Computed values

[DFT-PBE] La3NbO7 (No. 63), neutral V_O (next to 2 Nb), periodic cell with 44 atoms: mean outward shift of the defect site's first shell of neighbours = -0.026 Å, largest shift of a host atom = 0.246 Å
[DFT-HSE06] Cr2SOBr2, two-dimensional crystal: magnetic moment = 1.0 μB per atom
[HSEsol] PbSnSeTe (No. 160), (11-20)-oriented surface, thickness t = 8.7 Å: computed smallest direct gap = 1.208 eV
[PET-MAD-S 1.6 (machine-learned potential)] rock salt lutetium nitride: longitudinal speed of sound in a polycrystal = 5.542 km/s, transverse speed of sound in a polycrystal = 3.553 km/s, elastic Debye temperature = 493.1 K
[DFT-PBEsol] VO2, (100) film, about 11 Å thick, with S for the outermost O: work function = 5.8 eV
[DFT-r2SCAN] Hf2PtCu (No. 123), (1 1 0)-oriented surface, thickness t = 4.7 Å: surface energy = 1.8 J/m²
[DFT-PBEsol] HInO2 (Pmn21), neutral F interstitial, 32-atom cell, from the pure elements: formation energy = 1.1 eV
[WC] hcp nickel, (0001)-oriented surface, thickness t = 4.0 Å: density of states within about 0.2 eV of the Fermi level = 1.857 states/eV per atom, spin polarisation near the Fermi level = -80.79 %, largest spin moment on one atom = 0.734 μB
[DFT-HSE06] CdZnTe2 (P3m1), (11-20) surface, 6.7 Å film: electron affinity = 3.3 eV
[SevenNet-l3i5 (machine-learned potential)] titanium monoselenide (TiSe) (No. 62), (0 1 0)-oriented surface, thickness t = 6.8 Å: surface energy = 0.8 J/m²
[DFT-r2SCAN] InGaAlAs3, (010)-oriented film, film thickness ca. 10 Å, Miller indices {100} in the underlying tetragonal lattice, P substitution at the outermost As positions: computed smallest direct gap = 1.318 eV
[DFT-PBEsol] TiCuAl2 (No. 31): volume = 14 Å³ per atom